Zr–O bond cleavage in Zr(OH)3-OZr(OH)3 (a cluster model of ZrO2) by H2SO4 in aqueous solution, 3 further explicit waters, etchant at 1 mol/L, its parts already together, a path on which the metal first binds the new group
functional: ωB97M-V/C-PCM//B3LYP-D4
remark: this method missed its lab check; in ωB97M-V/SMD it lies below a neighboring minimum, so is no barrier from that side; includes the metal's uptake of water; the metal may hold too few waters; forms with a further bridge, which can be much lower, were left out
relative Gibbs energy of the third transition state (hydrogen transfer, 25 °C, separated reactants = 0): -171.6 kJ mol⁻¹

aqueous cleavage of the Si-O bond of Si(OH)2-O in the ring Si(OH)2O(SiH2O)3 (a cluster model of SiO2) by HF with HCl, 3 further explicit waters, etchant at 1 mol/L, its parts already together, associative path
functional: LC-ωPBE-D3(BJ)/SMD//B3LYP-D4
remark: this method missed its lab check; in ωB97M-V/SMD it lies below a neighboring minimum, so is no barrier from that side
relative Gibbs energy of the third transition state (hydrogen transfer, 25 °C, separated reactants = 0): 44.0 kJ mol⁻¹
TS4 Gibbs energy ΔG referenced to the separate reactants at 25 °C (Si–O bond rupture): 45.8 kJ mol⁻¹

aqueous cleavage of the Ge-Ge bond of Ge(OGeH3)3-GeH3 (a cluster model of germanium under its native oxide) by F⁻, 3 further explicit waters, etchant at 1 mol/L, associative path
functional: PBE0-D3(BJ)/SMD//B3LYP-D4
remark: this method missed its lab check; the vibrations don't confirm a saddle
Gibbs free energy of TS3 (Ge-O bond formation) relative to the separated reactants at 25 °C: 138.5 kJ mol⁻¹

Si–O bond cleavage in Si(OSiH3)2(OCH3)-OSiH3 (a cluster model of SiO2) by H3PO4 in aqueous solution, 3 further explicit waters, etchant at 1 mol/L, associative path
functional: r2SCAN-D4/SMD//B3LYP-D4
remark: this method missed its lab check; in ωB97M-V/SMD it lies below a neighboring minimum, so is no barrier from that side
Gibbs free energy of TS3 (Si-O bond cleavage) relative to the separated reactants at 25 °C: 73.0 kJ mol⁻¹

the aqueous cleavage of the Si-Ge bond of SiF3-Ge(GeH3)3 (a cluster model of SiGe) by water, 3 further explicit waters, in pure water, associative path
functional: LC-ωPBE-D3(BJ)/SMD//B3LYP-D4
remark: this method missed its lab check; in ωB97M-V/SMD it lies below a neighboring minimum, so is no barrier from that side
relative Gibbs energy of the third transition state (hydrogen transfer, 25 °C, separated reactants = 0): 62.0 kJ mol⁻¹

the aqueous cleavage of the Si-O bond of Si(OH)2F-OH by H3PO4 with H3O⁺, 3 further explicit waters, etchant at 1 mol/L, its parts already together, associative path
functional: ωB97M-V/C-PCM//B3LYP-D4
remark: this method missed its lab check
Gibbs free energy of TS3 (Si-O bond cleavage) relative to the separated reactants at 25 °C: 50.7 kJ mol⁻¹
Gibbs free energy change from the separated reactants to the product complex at 25 °C: 30.9 kJ mol⁻¹

cleavage of the Si–N bond in the silicon nitride model cluster Si(NH2)F2-NHSiH3 by aqueous OH⁻ in the presence of N(CH3)4⁺, 3 further explicit waters, etchant at 1 mol/L, its parts already together, associative path
functional: LC-ωPBE-D3(BJ)/SMD//B3LYP-D4
remark: this method missed its lab check; in ωB97M-V/SMD it lies below a neighboring minimum, so is no barrier from that side
ΔG‡ for Si-N cleavage with H transfer via TS3 measured from the separated reactants at 25 °C: 5.1 kJ mol⁻¹

cleavage of the Si–O bond in the Ti silicate model cluster SiF3-OTi(OH)3 by aqueous H3PO4, 3 further explicit waters, etchant at 1 mol/L, associative path
functional: ωB97M-V/SMD//B3LYP-D4
remark: this method missed its lab check; the vibrations don't confirm a saddle; includes the metal's uptake of water; the metal may hold too few waters; forms with a further bridge, which can be much lower, were left out
Gibbs free energy of TS3 (Si-O bond cleavage) relative to the separated reactants at 25 °C: 32.9 kJ mol⁻¹